| compound | space group | theory | result |
|---|---|---|---|
| intermetallic TiRuRh6 | No. 123 | r2SCAN | electric field gradient V_zz at Ti -0.66 ×10²¹ V/m²; (V_xx − V_yy)/V_zz at the Ti site 0.00; Ti NQCC (absolute value) 3.94 MHz; highest NQR transition frequency for Ti 0.845 MHz; electric field gradient V_zz at Ru 2.01 ×10²¹ V/m²; (V_xx − V_yy)/V_zz at the Ru site 0.00 |
| Ca4MgNb3N8 (calcium magnesium niobium nitride) | No. 166 | r2SCAN | electric field gradient V_zz at Mg 0.12 ×10²¹ V/m²; (V_xx − V_yy)/V_zz at the Mg site 0.00; Mg NQCC (absolute value) 0.555 MHz; highest NQR transition frequency for Mg 0.167 MHz; electric field gradient V_zz at Nb 5.20 ×10²¹ V/m²; (V_xx − V_yy)/V_zz at the Nb site 0.06 |
| intermetallic Sr2RhCuZn6 | No. 225 | r2SCAN | electric field gradient V_zz at Sr 0.00 ×10²¹ V/m²; electric field gradient V_zz at Rh 0.00 ×10²¹ V/m²; electric field gradient V_zz at Cu 0.00 ×10²¹ V/m²; electric field gradient V_zz at Zn -11.6 ×10²¹ V/m²; (V_xx − V_yy)/V_zz at the Zn site 0.00; Zn NQCC (absolute value) 34.4 MHz |
| Rb2TiTeSeS | No. 12 | r2SCAN+rVV10 | electric field gradient V_zz at Ti 4.60 ×10²¹ V/m²; (V_xx − V_yy)/V_zz at the Ti site 0.67; Ti NQCC (absolute value) 27.5 MHz; highest NQR transition frequency for Ti 5.61 MHz; electric field gradient V_zz at Te -6.13 ×10²¹ V/m²; (V_xx − V_yy)/V_zz at the Te site 0.78 |
| Ca2Pt2As | Immm | r2SCAN | electric field gradient V_zz at Ca 2.27 ×10²¹ V/m²; (V_xx − V_yy)/V_zz at the Ca site 0.87; Ca NQCC (absolute value) 2.24 MHz; highest NQR transition frequency for Ca 0.441 MHz; electric field gradient V_zz at As -12.2 ×10²¹ V/m²; (V_xx − V_yy)/V_zz at the As site 0.08 |
| intermetallic Sc3Zr2Fe2 | No. 12 | r2SCAN | electric field gradient V_zz at Zr -4.07 ×10²¹ V/m²; (V_xx − V_yy)/V_zz at the Zr site 0.05; Zr NQCC (absolute value) 17.3 MHz; highest NQR transition frequency for Zr 5.19 MHz; electric field gradient V_zz at Fe -2.13 ×10²¹ V/m²; (V_xx − V_yy)/V_zz at the Fe site 0.25 |
| Sc2SbTe | No. 166 | r2SCAN+rVV10 | electric field gradient V_zz at Sc 0.14 ×10²¹ V/m²; (V_xx − V_yy)/V_zz at the Sc site 0.00; Sc NQCC (absolute value) 0.732 MHz; highest NQR transition frequency for Sc 0.157 MHz; electric field gradient V_zz at Sb 0.44 ×10²¹ V/m²; (V_xx − V_yy)/V_zz at the Sb site 0.00 |
| UNBr | P4/nmm | r2SCAN+rVV10 | electric field gradient V_zz at N 0.45 ×10²¹ V/m²; (V_xx − V_yy)/V_zz at the N site 0.19; N NQCC (absolute value) 0.224 MHz; highest NQR transition frequency for N 0.178 MHz; electric field gradient V_zz at Br -4.14 ×10²¹ V/m²; (V_xx − V_yy)/V_zz at the Br site 0.00 |
| Sc3Se3S | No. 214 | r2SCAN | electric field gradient V_zz at Sc -2.95 ×10²¹ V/m²; (V_xx − V_yy)/V_zz at the Sc site 0.09; Sc NQCC (absolute value) 15.7 MHz; highest NQR transition frequency for Sc 3.36 MHz; electric field gradient V_zz at Se 3.11 ×10²¹ V/m²; (V_xx − V_yy)/V_zz at the Se site 0.57 |
| Hf3Mo3AsP2 | P-62m | r2SCAN | electric field gradient V_zz at P -1.64 ×10²¹ V/m²; (V_xx − V_yy)/V_zz at the P site 0.00 |
| Hg2CdBr6 (mercury cadmium bromide) | No. 12 | r2SCAN+rVV10 | electric field gradient V_zz at Cd -12.1 ×10²¹ V/m²; (V_xx − V_yy)/V_zz at the Cd site 0.09 |
| intermetallic HfNb3 | No. 63 | r2SCAN | electric field gradient V_zz at Hf 2.54 ×10²¹ V/m²; (V_xx − V_yy)/V_zz at the Hf site 0.21; Hf NQCC (absolute value) 207 MHz; highest NQR transition frequency for Hf 44.2 MHz |
| Rb3InOS2 | No. 12 | r2SCAN+rVV10 | electric field gradient V_zz at In 10.0 ×10²¹ V/m²; (V_xx − V_yy)/V_zz at the In site 0.56; In NQCC (absolute value) 187 MHz; highest NQR transition frequency for In 30.4 MHz; electric field gradient V_zz at O -5.30 ×10²¹ V/m²; (V_xx − V_yy)/V_zz at the O site 1 |
| Sr2AgAu6Ge (strontium silver gold germanide) | No. 12 | r2SCAN | electric field gradient V_zz at Ge -4.22 ×10²¹ V/m²; (V_xx − V_yy)/V_zz at the Ge site 0.73; Ge NQCC (absolute value) 20.0 MHz; highest NQR transition frequency for Ge 3.19 MHz |
| ScFe3C (scandium iron carbide) | No. 221 | r2SCAN | electric field gradient V_zz at C 0.12 ×10²¹ V/m²; (V_xx − V_yy)/V_zz at the C site 0.00 |
| Pb5(PO4)3Cl (lead chlorophosphate) | No. 176 | r2SCAN | electric field gradient V_zz at P 1.38 ×10²¹ V/m²; (V_xx − V_yy)/V_zz at the P site 0.65; electric field gradient V_zz at Cl 1.61 ×10²¹ V/m²; (V_xx − V_yy)/V_zz at the Cl site 0.00; Cl NQCC (absolute value) 3.19 MHz; highest NQR transition frequency for Cl 1.60 MHz |